{"formula": "orthorhombic ZrWS₂", "sg": "Pmm2, no. 25", "xc": "DFT-PBE", "DOS within ~0.2 eV of E_F [states/eV per atom]": 0.547, "avg. Fermi velocity v_F [10⁵ m/s]": 4.630}
{"formula": "RhAl3", "sg": "P4/mmm", "xc": "DFT-PBEsol", "DOS within ~0.2 eV of E_F [states/eV per atom]": 0.401, "avg. Fermi velocity v_F [10⁵ m/s]": 7.247}
{"formula": "TaVWN3", "sg": "Amm2", "case": "at 3 GPa", "xc": "DFT-r2SCAN", "DOS within ~0.2 eV of E_F [states/eV per atom]": 0.409}
{"formula": "Pb2NbZrO6", "sg": "P4/mmm", "xc": "LAK", "DOS within ~0.2 eV of E_F [states/eV per atom]": 0.377}
{"formula": "hcp Re", "sg": "P6₃/mmc, no. 194", "case": "at 15 GPa", "xc": "DFT-PBE", "DOS within ~0.2 eV of E_F [states/eV per atom]": 0.833, "avg. Fermi velocity v_F [10⁵ m/s]": 5.617}
{"formula": "cubic SnP", "sg": "F-43m, no. 216", "xc": "DFT-PBEsol", "DOS within ~0.2 eV of E_F [states/eV per atom]": 1.009, "avg. Fermi velocity v_F [10⁵ m/s]": 4.811, "relative energy E_rel (reference: P-3m1 structure) [meV/atom]": 252.8}
{"formula": "hexagonal TaHfC₂", "sg": "P6₃mc, no. 186", "xc": "DFT (LDA)", "remark": "doubtful", "DOS within ~0.2 eV of E_F [states/eV per atom]": 0.409}
{"formula": "orthorhombic Ti₂SeS", "sg": "Pmm2, no. 25", "case": "+3.6% biaxial strain in the (010) plane, other dimensions held", "xc": "GFN1-xTB (tight binding)", "DOS within ~0.2 eV of E_F [states/eV per atom]": 3.559, "avg. Fermi velocity v_F [10⁵ m/s]": 0.343, "E_strain [meV/atom]": 30.30, "avg. in-plane stress (+ = tension) [GPa]": 6.355}
{"formula": "B1 ZrN", "case": "-1% uniaxial strain along [110]", "xc": "DFT-PBE", "DOS within ~0.2 eV of E_F [states/eV per atom]": 0.323, "avg. Fermi velocity v_F [10⁵ m/s]": 10.30}
{"formula": "trigonal Au₃Ag₂Cu₂Al₂", "sg": "P3m1, no. 156", "case": "at 6 GPa", "xc": "r2SCAN+D3(BJ)", "DOS within ~0.2 eV of E_F [states/eV per atom]": 0.260}
{"formula": "NbS₂", "case": "2D form", "xc": "DFT (LDA)", "DOS within ~0.2 eV of E_F [states/eV per atom]": 0.621}
{"formula": "L21 TiNi₂In", "xc": "rev-vdW-DF2", "DOS within ~0.2 eV of E_F [states/eV per atom]": 0.890, "avg. Fermi velocity v_F [10⁵ m/s]": 2.846}